DFT results

Q: What does PBEsol give for a neutral In-on-Co antisite (9-fold site) in La3Co2In4 (P3) (27-atom cell)?
A: The density of states within about 0.4 eV of the Fermi level is 0.802 states/eV per atom.

Task: estimate the PET-OMat-S (machine-learned potential) result for Sr2CaIr (Pnma).
Answer: formation energy -0.22 eV/atom

Q: What does r2SCAN give for Al substituting for Zn (site 1 of 4) in MgZn7O8 (C2/m) (1 in 21) (remark: doubtful)?
A: The substitution energy is -2.04 eV.

Task: estimate the r2SCAN result for Ag2Sn (C2/m).
Answer: density of states within about 0.4 eV of the Fermi level 0.315 states/eV per atom